Computed values

Q: What does r²SCAN+U give for NbMoO$_{2}$F$_{4}$ (C2/m, #12)?
A: The calculated band gap E$_{g}$ is 2.69 eV.

Task: estimate the r²SCAN result for elpasolite Cs$_{2}$NaCeCl$_{6}$.
Answer: average volume per atom 32.9 Å^3/atom

Q: What does r²SCAN+rVV10 give for the strontium bismuth oxide Sr$_{4}$Bi$_{2}$O (I4mm, #107)?
A: The E$_{form}$ is -1.74 eV per atom.

Task: estimate the r²SCAN+U result for the iron ruthenium oxide FeRuO$_{4}$ (I4$_{1}$md, #109).
Answer: crystal density 5.81 g/cm³ and energy relative to competing phases -15 meV/atom

Task: estimate the r²SCAN result for the hafnium oxide HfO$_{2}$ (C2/m, #12).
Answer: crystal density 6.75 g/cm³, energy relative to competing phases 178 meV/atom and cohesive energy per atom 7.64 eV per atom
In the lab, HfO2 (phase not stated) shows a cohesive energy of 7.98 eV per atom (atomization enthalpy at 298 K, from measured heats, thermochemical cycle). In the lab, HfO2 (tetragonal, P42/nmc) shows a density of 10.01 g/cm³ (theoretical density).

Task: estimate the HSE result for the sodium silver oxide Na$_{3}$AgO (Pm$\bar{3}$m, #221).
Answer: calculated band gap E$_{g}$ 0.47 eV

Q: What does r²SCAN give for the calcium nickel manganese oxide CaNiMn$_{2}$O$_{5}$ (P2$_{1}$/m, #11)?
A: The magnetic moment is 0.00 μB per atom.

Task: estimate the r²SCAN result for BaPtS (P63/mmc).
Answer: E$_{form}$ -1.32 eV per atom

Task: estimate the r²SCAN+rVV10 result for Cs3W2I9 (R3m).
Answer: E$_{form}$ -0.85 eV per atom

Task: estimate the r²SCAN result for CsCl-type RhBe.
Answer: crystal density 8.80 g/cm³, cohesive energy per atom 5.25 eV per atom and total density of states (TDOS) at E$_{F}$ 0.62 per eV per atom
Experimentally, it has a density of 9.036 g/cm³ (X-ray density).

Q: What does r²SCAN+rVV10 give for SrCaAsCl (R$\bar{3}$m, #166)?
A: The crystal density is 3.49 g/cm³, the energy relative to competing phases is 30 meV/atom and the cohesive energy per atom is 4.09 eV per atom.

Task: estimate the r²SCAN result for the barium strontium manganese arsenide BaSrMn$_{3}$As$_{4}$ (Imm2, #44).
Answer: magnetic moment 0.00 μB per atom